Calculations on dissociation of adsorbed Rh(cyclo[C(CH2)CHCHCHCH]) into Rh* and cyclo[C(CH2)CHCHCHCH]* on Rh(111) with rev-vdW-DF2 (remark: the saddle has no imaginary mode on a rigid slab) yield a length of the breaking Rh-C bond in the transition state of 2.41 Å, a q_ads(TS), net Bader charge of -0.21 e and a ZPE difference between transition state and initial state of -0.02 eV. Calculations on the reaction Rh(C2H4)(Cp)* → Rh(C2H4)* + (Cp)* on Si-terminated MnP-type RhSi(011) (axes b < a < c) with rev-vdW-DF2 (remark: the barrier may be far too high, as the path may not begin at the reactant's lowest pose; DFT didn't follow the whole path) yield a length of the breaking Rh-C bond in the transition state of 2.27 Å, a ν‡ (magnitude of the imaginary frequency, fixed slab) of 59 cm⁻¹, a q_ads(TS), net Bader charge of -0.81 e and a ZPE difference between transition state and initial state of -0.05 eV. With rev-vdW-DF2, we obtain for Rh(CH3CH(CH2)CH3)F3* → RhF3* + CH3CH(CH2)CH3* on the Al/Rh-terminated RhAl(110) surface (remark: an earlier saddle may be higher) a length of the breaking Rh-C bond in the transition state of 2.67 Å, a ν‡ (magnitude of the imaginary frequency, fixed slab) of 95 cm⁻¹, a q_ads(TS), net Bader charge of -2.07 e and a ZPE difference between transition state and initial state of -0.05 eV.